DFT results

crystal, symmetry, functional, formation energy per atom [eV per atom]
monoclinic Na2S3Zr, No. 12, r2SCAN, -1.72
Zr3PbO, Cmcm, r2SCAN, -1.26
monoclinic Hg4In5Te, No. 12, r2SCAN+rVV10, -0.09
rhombohedral FGdHI, No. 166, r2SCAN, -2.23
Y6Ni2Rh, Immm, r2SCAN, -0.36
rhombohedral C5N4, No. 161, r2SCAN, 0.75
rhombohedral S4Sc3, No. 160, vdW-DF-cx, -1.97
tetragonal Co2Pt3, No. 139, r2SCAN, -0.14